| Crystal | Symmetry | Method | Remark | Result |
|---|---|---|---|---|
| Lu1 O4 Sb1 | P2/c, No. 13 | MGGAC | doubtful | hole mass (harmonic mean over directions) 1.764 m_e |
| Hf2 N4 Nb1 Zr1 | P4mm, No. 99 | PBEsol | - | density of states within about 0.2 eV of the Fermi level 0.348 states/eV per atom; shear modulus (Hill average) 161.9 GPa; Young's modulus (Hill average) 408.9 GPa; elastic constant C11 499.7 GPa; elastic constant C12 251.4 GPa; elastic constant C13 119.9 GPa |
| Cd1 O6 Sn2 Sr1 | R3, No. 146 | r2SCAN | - | mean electronic relative permittivity 3.967; long-wavelength refractive index (mean over directions) 1.992; birefringence (extraordinary less ordinary index) -0.055 |
| Cd5 S4 Se2 Zn1 | Cm, No. 8 | PBEsol | doubtful | mean electronic relative permittivity 6.732; long-wavelength refractive index (mean over directions) 2.595 |